PET-OMat-S (machine-learned potential) predicts that trigonal ordered Ga$_{0.5}$Al$_{0.5}$N in No. 156 (ordering with P3m1 symmetry, 17% of pairs unlike) has a formation energy of -0.99 eV per atom. DFT-PBEsol gives tetragonal TiIn in No. 123 a formation energy of -0.22 eV per atom. optB88-vdW gives monoclinic ordered W$_{0.5}$Mo$_{0.5}$S$_{0.75}$Se$_{1.25}$ in No. 6 (remark: doubtful: it includes the strain energy of another functional's geometry) a formation energy of -0.75 eV per atom. optB88-vdW gives trigonal Ti$_3$SiGe$_4$ in No. 156 (remark: doubtful: it includes the strain energy of another functional's geometry) a formation energy of 0.38 eV per atom. optB88-vdW gives tetragonal CaPdCoP$_2$ in No. 119 (remark: doubtful: it includes the strain energy of another functional's geometry) a formation energy of -0.79 eV per atom. DFT-r2SCAN predicts that orthorhombic WTi$_3$Si$_2$Ge$_2$ in No. 25 has a formation energy of -0.32 eV per atom. DFT-PBEsol predicts that tetragonal Co$_2$PtAl$_2$ in No. 139 (remark: doubtful: it includes the strain energy of another functional's geometry) has a formation energy of -0.50 eV per atom. PBE+U predicts that tetragonal Ca$_2$Co$_2$SiO$_7$ in No. 113 has a formation energy of -2.53 eV per atom. DFT-r2SCAN predicts that hexagonal Lu$_3$Sc$_5$Te in No. 189 has a formation energy of -0.33 eV per atom. PW91 gives TiWCN in R3m a formation energy of -0.84 eV per atom. vdW-DF2 gives monoclinic ordered Sn$_{0.125}$Si$_{0.875}$ in No. 8 (remark: doubtful: it includes the strain energy of another functional's geometry) a formation energy of 0.17 eV per atom. PBE+U predicts that K2LiGdCl6 in Fm-3m has a formation energy of -2.45 eV per atom.